DFT results

| Formula | Case | Method | Remark | Result |
|---|---|---|---|---|
| S substituting for Ti at the (113) twin boundary in C54 TiSi2 | one solute atom per 0.72 nm², with a the shortest axis and c the longest | RPBE | not checked against measurements; the solute relaxes over 1 Å off that site | segregation energy at the most stable site, relative to a substitutional site in bulk TiSi2 (negative = favorable segregation) -2.07 eV |
| gas-phase reaction CH3CHCH2 → CH2CH + CH3 | - | ωB97M-V//PBE0-D3(BJ) | not checked against measurements | reaction enthalpy at 298 K 426.4 kJ mol⁻¹ |
| clean monoclinic ZrO2(-111) surface | etch step (*F)3(*O)2(*OH)ZrF → the surface without it + ZrF4(g) (ZrF4 leaving; once the site has reacted with 4 HF), in-plane supercell area: 1.33 nm2 | r2SCAN+rVV10 | - | ZPE correction to the reaction energy toward the non-interacting products -0.04 eV |
| HfO2:Si (Pca2₁, Si on 6.25% of cation sites) | biaxially strained (+1%) (001) film, single Hf30Si2O64 SQS, coherent polarization reversal, O-crossing path through Pbcm (cation planes traversed) | DFT (PBEsol) | not checked against measurements; the polar phase is strongly distorted | polarization switching barrier 205.3 meV per formula unit; reaction energy of polarization switching, E_final − E_initial, without dopant rearrangement -0.9 meV per formula unit; Ps = ΔP/2 along the c axis 83.5 μC cm⁻² |